Simulation summary

Within PBEsol, Co₃CuNi₃ in P6₃/m, No. 176 is found to have a unit-cell parameter a of 6.513 angstrom and a lattice parameter c of 4.014 angstrom. Within rVV10, BiOS₂Sb in P4/nmm, No. 129 is found to have a calculated largest gap near EF of 0.412 eV and a calculated E_LUMO − E_HOMO of 0.412 eV. Within PBEsol, the (001) surface of FeZn₂ in I4₁/amd, No. 141 (thickness t = 21.8 Å) is found to have a nearest-neighbor distance averaged over all atoms of 2.548 angstrom, a slab thickness d between the centres of the outermost atoms of 20.32 angstrom and a min. internuclear distance of 2.485 angstrom. Within PET-OMat-S (machine-learned potential), the neutral H interstitial (Hᵢ) in Co₈Ge in I4/mmm, No. 139 (27-atom cell, Co-rich growth conditions) is found to have an energy of formation of 0.02 eV. Rb substituting for Ba in Ba2OsInO6 in Fm-3m (1 in 6) was studied in r²SCAN (remark: not the ground state), where its unit-cell parameter a equals 8.221 angstrom, its average of the 12 shortest interatomic distances from the doping site equals 2.951 angstrom and its relative variation of the volume per atom equals -0.577 %. Within HSEsol, CdCu₂S₂SiTe₂ in Fmm2, No. 42 is found to have a calculated min. direct gap of 1.189 eV. Sb substituting for Cr in Cr in Im-3m (1 in 32) was studied in PBEsol, where its energy of substitution equals 1.16 eV. Within r²SCAN, the (010) surface of Pt5PdGe2Si in Amm2 (5.7 Å film) is found to have a density of states N(E) averaged over approximately EF ± 0.2 eV of 0.534 states/eV per atom.